{"compound": "TiHg", "space_group": "P4/nmm", "method": "HSE", "lowest optical phonon at the zone centre (negative if imaginary) [cm⁻¹]": 37.49}
{"compound": "Y2ZnGeO6", "space_group": "R3", "method": "r2SCAN+D3(BJ)-ATM", "electron effective mass [m_e]": 0.49}
{"compound": "BaLa2MgO5", "space_group": "Immm, #71", "method": "vdW-DF-cx", "remark": "doubtful: it includes the strain energy of another functional's geometry", "formation energy [eV/atom]": -3.3}
{"compound": "F6KLaPb", "space_group": "P3, #143", "method": "EV93", "theoretical band gap [eV]": 5.3}